Simulation summary

4H-SiC, Ge-on-Si substitution next to H at an interstitial site, on the quasi-cubic site of Si, net spin 0 μB at charge +1 and 1 μB at charge 0, in a metastable form at charge +1; DD-r2SCAN (remark: one charge is never the lowest (negative U); one vibration describes it poorly; such barriers missed their lab check, and real ones can be far lower); classical activation energy for hole capture at charge 0, from the CC diagram 0.03 eV
GaSb, Cr-on-Ga substitution, net spin 3 μB at charge 0 and 4 μB at charge -1; r²SCAN (remark: may be a broken-symmetry spin state; from an extrapolated curve; such barriers missed their lab check, and real ones can be far lower); E_b,n (classical, CC diagram, q = 0 before capture) 0.02 eV; classical activation energy for hole capture at charge -1, from the CC diagram 0.20 eV
alpha-quartz SiO2 [P3_221, trigonal], F-on-O substitution next to an O-site vacancy, net spin 1 μB at charge 0 and 0 μB at charge -1, in a metastable form at charge 0; r²SCAN (remark: it has rearranged away from the named sites; one vibration describes it poorly; such barriers missed their lab check, and real ones can be far lower); E_b,n (classical, CC diagram, q = 0 before capture) 0.01 eV; Marcus activation energy for electron capture by the defect in charge state 0 0.01 eV; Marcus activation energy for hole capture by the defect in charge state -1 0.05 eV
diamond cubic Si [Fd-3m], Ga on Si's site next to Ga on Si's site, net spin 1 μB at charge -1 and 0 μB at charge -2; HSE06 (remark: the pair isn't bound at some charges; such barriers missed their lab check, and real ones can be far lower); E_b,n (classical, CC diagram, q = -1 before capture) 0.00 eV; Marcus activation energy for electron capture by the defect in charge state -1 0.00 eV; Marcus activation energy for hole capture by the defect in charge state -2 0.54 eV
HfZrO4 [Pc], Al on Hf's site, net spin 1 μB at charge 0 and 0 μB at charge -1; r²SCAN (remark: the same atoms are lower as another defect; such barriers missed their lab check, and real ones can be far lower); E_b,n (classical, CC diagram, q = 0 before capture) 1.31 eV
bixbyite In2O3 [Ia-3, cubic], H at an interstitial site next to the O self-interstitial, net spin 1 μB at charge +2 and 0 μB at charge +1, in a metastable form at charge +2; HSE06 (remark: the pair isn't bound at some charges; such barriers missed their lab check, and real ones can be far lower); E_b,n (classical, CC diagram, q = +2 before capture) 0.12 eV
tetragonal SrTiO3, Pt-on-Ti substitution, net spin 0 μB at charge 0 and 1 μB at charge -1; HSE06 (remark: depends on the cell's size; may include a distortion of the host itself; from an extrapolated curve; such barriers missed their lab check, and real ones can be far lower); E_b,n (classical, CC diagram, q = 0 before capture) 0.31 eV; Marcus activation energy for electron capture by the defect in charge state 0 0.30 eV; Marcus activation energy for hole capture by the defect in charge state -1 0.65 eV
cubic BN [F-43m, cubic], H at an interstitial site, net spin 0 μB at charge +1 and 1 μB at charge 0; r²SCAN (remark: from an extrapolated curve; such barriers missed their lab check, and real ones can be far lower); E_b,n (classical, CC diagram, q = +1 before capture) 0.24 eV
zinc-blende InP [F-43m], Na on In's site, net spin 0 μB at charge 0 and 1 μB at charge -1; DD-r2SCAN (remark: the spin is unsure; the carrier changes its orbital on the way; one vibration describes it poorly; from an extrapolated curve; such barriers missed their lab check, and real ones can be far lower); E_b,n (classical, CC diagram, q = 0 before capture) 0.17 eV; classical activation energy for hole capture at charge -1, from the CC diagram 0.49 eV
cuprite Cu2O, N-on-O substitution, net spin 1 μB at charge 0 and 0 μB at charge -1; r²SCAN (remark: from an extrapolated curve; such barriers missed their lab check, and real ones can be far lower); classical activation energy for hole capture at charge -1, from the CC diagram 0.30 eV
corundum (Al2O3), W at an interstitial site, net spin 2 μB at charge +2 and 1 μB at charge +1; DD-r2SCAN (remark: from an extrapolated curve; such barriers missed their lab check, and real ones can be far lower); E_b,n (classical, CC diagram, q = +2 before capture) 1.20 eV
GaN, Be-on-Ga substitution next to a Ca-on-Ga substitution, net spin 1 μB at charge -1 and 0 μB at charge -2; HSE06 (remark: the pair isn't bound at some charges; such barriers missed their lab check, and real ones can be far lower); E_b,n (classical, CC diagram, q = -1 before capture) 0.47 eV; Marcus activation energy for electron capture by the defect in charge state -1 0.50 eV; Marcus activation energy for hole capture by the defect in charge state -2 0.21 eV
argutite (GeO2), Ni-on-Ge substitution, net spin 0 μB at charge 0 and 1 μB at charge -1; r²SCAN (remark: from an extrapolated curve; such barriers missed their lab check, and real ones can be far lower); E_b,n (classical, CC diagram, q = 0 before capture) 0.15 eV
rhombohedral perovskite LaAlO3, Ca-on-La substitution, net spin 2 μB at charge +1 and 1 μB at charge 0; DD-r2SCAN (remark: from an extrapolated curve; such barriers missed their lab check, and real ones can be far lower); classical activation energy for hole capture at charge 0, from the CC diagram 0.04 eV; Marcus activation energy for hole capture by the defect in charge state 0 0.06 eV
orthorhombic HfO2 [Pca2_1, orthorhombic], Si-on-Hf substitution, net spin 1 μB at charge +1 and 0 μB at charge 0; r²SCAN (remark: such barriers missed their lab check, and real ones can be far lower); E_b,n (classical, CC diagram, q = +1 before capture) 2.13 eV
cubic Sc2O3 [Ia-3, cubic], H at an interstitial site, net spin 1 μB at charge 0 and 0 μB at charge -1; r²SCAN (remark: one charge is never the lowest (negative U); from an extrapolated curve; such barriers missed their lab check, and real ones can be far lower); classical activation energy for hole capture at charge -1, from the CC diagram 0.03 eV
cubic C [Fd-3m, cubic], Al at a substitutional site next to H at an interstitial site, net spin 0 μB at charge 0 and 1 μB at charge -1; HISS (remark: the pair isn't bound at some charges; one vibration describes it poorly; the carrier changes its orbital on the way; from an extrapolated curve; such barriers missed their lab check, and real ones can be far lower); E_b,n (classical, CC diagram, q = 0 before capture) 1.38 eV; Marcus activation energy for electron capture by the defect in charge state 0 0.17 eV
GaAs, Mo at an interstitial site, net spin 1 μB at charge +1 and 0 μB at charge 0; DD-r2SCAN (remark: from an extrapolated curve; such barriers missed their lab check, and real ones can be far lower); classical activation energy for hole capture at charge 0, from the CC diagram 0.89 eV
orthorhombic Si2N2O [Cmc2_1, orthorhombic], Sb-on-Si substitution, net spin 0 μB at charge +1 and 1 μB at charge 0; HISS (remark: such barriers missed their lab check, and real ones can be far lower); classical activation energy for hole capture at charge 0, from the CC diagram 0.76 eV; Marcus activation energy for hole capture by the defect in charge state 0 0.46 eV
hexagonal La2O3 [P-3m1, trigonal], Fe-on-La substitution, net spin 5 μB at charge 0 and 4 μB at charge -1; r²SCAN (remark: the carrier changes its orbital on the way; one vibration describes it poorly; the host also self-traps holes; such barriers missed their lab check, and real ones can be far lower); classical activation energy for hole capture at charge -1, from the CC diagram 0.65 eV; Marcus activation energy for hole capture by the defect in charge state -1 0.31 eV
β-Ga2O3, Mo-on-Ga substitution, on the Ga site with 6 O neighbours at a mean 2.00 Å, net spin 1 μB at charge +2 and 2 μB at charge +1; DD-r2SCAN (remark: the carrier changes its orbital on the way; the host also self-traps holes; such barriers missed their lab check, and real ones can be far lower); classical activation energy for hole capture at charge +1, from the CC diagram 0.58 eV; Marcus activation energy for hole capture by the defect in charge state +1 0.48 eV
AlN, Zn-on-Al substitution next to H at an interstitial site, net spin 1 μB at charge -1 and 0 μB at charge -2; HSE06 (remark: one charge is never the lowest (negative U); the pair isn't bound at some charges; such barriers missed their lab check, and real ones can be far lower); E_b,n (classical, CC diagram, q = -1 before capture) 0.22 eV; Marcus activation energy for electron capture by the defect in charge state -1 0.33 eV; Marcus activation energy for hole capture by the defect in charge state -2 0.40 eV
anatase TiO2 [I4_1/amd, tetragonal], Cr-on-Ti substitution, net spin 1 μB at charge +1 and 2 μB at charge 0; DD-r2SCAN (remark: such barriers missed their lab check, and real ones can be far lower); E_b,n (classical, CC diagram, q = +1 before capture) 0.50 eV; Marcus activation energy for electron capture by the defect in charge state +1 0.53 eV
ZnO, As-on-Zn substitution, net spin 1 μB at charge +2 and 0 μB at charge +1; DD-r2SCAN (remark: one charge is never the lowest (negative U); one vibration describes it poorly; from an extrapolated curve; such barriers missed their lab check, and real ones can be far lower); classical activation energy for hole capture at charge +1, from the CC diagram 0.01 eV